Task: estimate the r²SCAN+D3(BJ) result for HfZrPdS6 (space group P1, No. 1) ((010) plane strained biaxially by +2%, remaining dimensions unchanged).
Answer: hole mass (harmonic mean over directions) 0.710 m_e, energy relative to the unstrained cell 9.684 meV/atom and mean in-plane stress, positive in tension 3.724 GPa

Task: estimate the HSE06+D3(BJ) result for CH3Cl (space group P21/c, No. 14) (external pressure of 4 GPa).
Answer: volume 9.5 Å³/atom

Q: What does LDA give for Pt5Cu (space group P4/mmm, No. 123) (remark: doubtful: it includes the strain energy of another functional's geometry)?
A: The formation energy is -0.02 eV/atom.

Q: What does r²SCAN give for CuInSnTeSe3 (space group P1, No. 1) (+1.2% uniaxial strain parallel to [010])?
A: The energy relative to the unstrained cell is 0.317 meV/atom and the uniaxial stress, positive in tension is 0.333 GPa.

Task: estimate the PBEsol result for MgZr4N5 (space group Immm, No. 71).
Answer: volume 11.6 Å³/atom

Task: estimate the AM05+SOC result for Hf3Pt2NiAl3 (space group P-62m, No. 189).
Answer: density of states within about 0.2 eV of the Fermi level 0.302 states/eV per atom

Q: What does PBEsol give for B5P2AsSb2 (space group R3m, No. 160) (ordered, space group R3m, 12% unlike pairs)?
A: The formation energy is 0.10 eV/atom.

Q: What does MS-PBEl give for MgPtPd2 (space group P4/mmm, No. 123)?
A: The volume is 15.0 Å³/atom.

Task: estimate the HSE06 result for Sr2NiTaO6 (space group Fm-3m, No. 225) (↑↓↑↓ spin stacking of (001) planes).
Answer: net magnetic moment 0.00 μB/atom

Q: What does r²SCAN give for Ti3Pt12Cu (space group P4/mmm, No. 123) (constrained to the Mn3Pt12Cu lattice)?
A: The mean distance to the nearest neighbour is 2.722 Å and the mean distance from the Ti site to its 12 nearest neighbours is 2.756 Å.

Task: estimate the LDA result for Ba5Bi2OSe (space group P4/mmm) (remark: doubtful: it includes the strain energy of another functional's geometry).
Answer: formation energy -1.60 eV/atom

Task: estimate the PBEsol result for MoPt4Ni4 (space group I4/mmm).
Answer: lattice constant a 7.895 Å, lattice constant c 3.795 Å, density 15.60 g/cm³ and mean distance to the nearest neighbour 2.609 Å

Q: What does GW (G₀W₀@r²SCAN) give for LaVSe4 (space group I41/a)?
A: The calculated smallest direct gap is 1.382 eV.

Q: What does SCAN+rVV10 give for YWAs3 (space group P21/m, No. 11)?
A: The formation energy is -0.16 eV/atom.

Task: estimate the LDA result for Ba3ZnAs2O (space group P4/mmm, No. 123) (external pressure of 2 GPa).
Answer: volume 29.7 Å³/atom

Q: What does PET-OMAD-S (machine-learned potential) give for Nb2WSi3C6 (space group P3m1, No. 156) (-1% uniaxial strain parallel to [1-100])?
A: The energy relative to the unstrained cell is 0.942 meV/atom and the uniaxial stress, positive in tension is -2.544 GPa.

Q: What does LDA give for HfPdCo (space group I4mm)?
A: The net magnetic moment is 0.29 μB/atom.

Q: What does r²SCAN give for Fe2Co4AlGa (space group P4/nmm)?
A: The volume is 11.4 Å³/atom.

Task: estimate the PBE0 result for Ag3PO4 (space group P-43n) (+0.75% biaxial strain in the (001) plane).
Answer: calculated smallest direct gap 2.629 eV and median energy of the optical transitions 10.95 eV

Task: estimate the SG4 result for TiRhPtCu (space group Pmmm, No. 47) (external pressure of 4.5 GPa).
Answer: volume 13.3 Å³/atom

Q: What does PBEsol give for K2SI3Br3 (space group Fmm2, No. 42) ((001) biaxial strain, ε = +0.8%) (remark: doubtful)?
A: The hole mass (harmonic mean over directions) is 0.707 m_e.

Task: estimate the optB88-vdW result for MoCu5 (space group P-62m, No. 189) (remark: doubtful: it includes the strain energy of another functional's geometry).
Answer: formation energy 0.23 eV/atom

Task: estimate the rev-vdW-DF2 result for Zr3SeTe5 (space group P3m1).
Answer: formation energy -0.97 eV/atom

Q: What does rVV10 give for C6H4BClF3PO2 (space group C2/c, No. 15)?
A: The volume is 13.1 Å³/atom.